Simulation summary

| Formula | Space group | Method | Voigt–Reuss–Hill shear modulus [GPa] | VRH Young's modulus [GPa] | Elastic modulus C11 [GPa] | Elastic modulus C12 [GPa] | Elastic modulus C13 [GPa] | Elastic modulus C33 [GPa] |
|---|---|---|---|---|---|---|---|---|
| CoAg2Cu | P-6m2 | EAM (force field) | 38.83 | 105.9 | 194.8 | 117.3 | 89.35 | 191.0 |